missing oxygen atom in an amorphous InGaZnO4 network quenched at 270 K/ps (mean over O sites bonded to 2 Ga + 1 Zn) was studied in r2SCAN meta-GGA (remark: a learned potential made the glass; not checked against measurements), where its energy relative to the average O site (charge +2) equals 0.23 eV.